formula & symmetry & case & method & remark & substitution energy [eV] \\
\hline
Y4SiGeTe2 & P2/m & Bi substituting for Te (site 1 of 2), 1 in 8 & DFT-LDA & doubtful: it includes the strain energy of another functional's geometry & 1.56 \\
ordered Cd0.2Zn0.8O & No. 82 & phosphorus-for-oxygen substitution (P_O) (next to 1 Cd and 3 Zn), 1 out of 15 & SevenNet-0 (machine-learned potential) & - & 3.50 \\
MgZnGaAl2 & No. 107 & lead-for-magnesium substitution (Pb_Mg), 1 out of 5 & PET-MAD-S 1.6 (machine-learned potential) & - & 0.55 \\
Pd3Au2Cu3 & No. 47 & nickel-for-palladium substitution (Ni_Pd) (site 2 of 3), 1 out of 12 & r2SCAN meta-GGA & - & 0.68 \\
L12 ScGa3 & - & zinc-for-gallium substitution (Zn_Ga), 1 out of 24 & DFT (PBEsol) & - & 0.05 \\
La3AlN & R-3m & As substituting for N, 1 in 7 & MACE-MPA-0 (machine-learned potential) & - & 2.22 \\
HfZr6C2N5 & No. 44 & oxygen-for-nitrogen substitution (O_N) (site 4 of 5), 1 out of 10 & DFT (PBEsol) & - & -1.60 \\
BiSbOS2 & Cmme & Se substituting for S (4-fold site), 1 in 12 & rMS-RPBEl & doubtful: it includes the strain energy of another functional's geometry & -0.07 \\
ordered PtS1.6Se0.4 & No. 164 & arsenic-for-selenium substitution (As_Se), 1 out of 6 & r2SCAN+D3(BJ) & - & 0.63 \\
ordered Ge0.2Si0.8 & No. 141 & phosphorus-for-germanium substitution (P_Ge), 1 out of 10 & DFT (PBEsol) & - & 0.12 \\
Y2Rh3GaGe4 & No. 115 & lead-for-gallium substitution (Pb_Ga), 1 out of 4 & HSE06 hybrid DFT & - & 1.47 \\
YWN3 & No. 6 & sulfur-for-nitrogen substitution (S_N) (site 2 of 3), 1 out of 21 & r2SCAN+D3(BJ)-ATM+SOC & doubtful: it includes the strain energy of another functional's geometry & 0.26 \\